DFT results

## Li2CoO3 (space group C2/m)
r²SCAN+U results
volume: 8 Å³/atom